crystal	symmetry	method	room-temperature resistivity [μΩ-cm]
Au1 In2 Pd1	No. 164	DFT-PBEsol	8.1
Ru4RhAl5	P4/m	DFT-r2SCAN	9.4
YNi2Ga	P63/mmc	DFT-PBEsol	14.9
Pt1 Rh1 Si1	No. 216	DFT-PBEsol	3.3